RuCo2Ag (P3m1) by PBEsol => V/N 12.8 Å³ per atom
orthorhombic Ba1 In2 (Imma), biaxial ε∥ = +0.75%, (001) plane by HSE06 => V/N 32.9 Å³ per atom
tetragonal Ag1 Cu1 Ge1 Se4 Zn1 (I-4) by PBEsol => V/N 22.8 Å³ per atom
orthorhombic Ag1 Cu3 (Pmmm) by r2SCAN => V/N 13.0 Å³ per atom
tetragonal Ag2 Mg1 Se4 Sn1 (I-42m) by PET-OMAD-S (machine-learned potential) => V/N 26.7 Å³ per atom
YGeNO2 (Imma) by r2SCAN => V/N 10.8 Å³ per atom
rhombohedral Br1 Cl1 Sr1 (R-3m), biaxial ε∥ = -1%, (11-20) plane by r2SCAN => V/N 31.0 Å³ per atom
V2Mo3 (R-3m) by PBEsol => V/N 14.3 Å³ per atom
GaNH2 (R3m) by r2SCAN+D4 => V/N 10.2 Å³ per atom
ZrNb3C4 (Cmmm) by PBEsol => V/N 11.4 Å³ per atom
trigonal Sn1 Te4 Ti1 (P3m1), biaxial ε∥ = +1.5%, (0001) plane by r2SCAN+rVV10 => V/N 30.8 Å³ per atom
trigonal Ca2 I6 V1 (P-31m) by r2SCAN+D3(BJ) => V/N 37.9 Å³ per atom